First-principles data

ZnHfP (No. 6)
functional: r2SCAN+rVV10
magnetization M: 0.00 μB per atom

AlLi4BO2N2 (No. 59)
functional: DFT-r2SCAN
magnetization M: 0.00 μB per atom

FeMnCeB6 (No. 47)
functional: DFT-r2SCAN
magnetization M: 0.01 μB per atom

Ni2Ge3O6(CO3)2 (C2/m)
functional: r2SCAN+U
magnetization M: 0.00 μB per atom

IrAl2O6 (No. 163)
functional: DFT-r2SCAN
remark: the magnetic order is undecided
magnetization M: 0.00 μB per atom

Li6O4 (No. 5)
functional: DFT-r2SCAN
magnetization M: 0.00 μB per atom

YGa3Ge (P-1)
functional: DFT-r2SCAN
magnetization M: 0.00 μB per atom

VSb2Se7 (No. 2)
functional: HSE06+D3
magnetization M: 0.00 μB per atom

Ir2FeMg (No. 225)
functional: DFT-r2SCAN
magnetization M: 1.04 μB per atom

TiNi3Te5 (No. 11)
functional: r2SCAN+rVV10
remark: the magnetic order is undecided
magnetization M: 0.04 μB per atom

Ti4B2N (C2/m)
functional: DFT-r2SCAN
magnetization M: 0.00 μB per atom

Ge2VS7 (No. 12)
functional: r2SCAN+rVV10
magnetization M: 0.00 μB per atom